First-principles data

* NiLiO$_{2}$ [C2/m]: r2SCAN+U (remark: the magnetic order is undecided) net magnetization 0.25 μB/atom
* MnCuTeS [P3m1]: r²SCAN net magnetization 0.00 μB/atom
* Al$_{8}$RuFe$_{3}$ [P4$_{2}$/mnm]: GGA-PBEsol net magnetization 0.00 μB/atom
* InWN3 [C2/c]: r²SCAN net magnetization 0.00 μB/atom